First-principles data

Calculations on Be_Zn at the PSF on the (11-20) plane in ZnO (P63mc) (R = 1/2[1-101], q = 0) with DFT (r2SCAN) yield a Q_Bader(Be), site nearest the fault plane of 1.76 e, a nearest-neighbor distance of Be on the site nearest the fault plane of 1.676 Å, a QTAIM charge of Be at a site remote from the fault of 1.77 e, a d_NN(Be) far from the fault of 1.698 Å and a relaxation volume far from the fault of -12.7 Å3.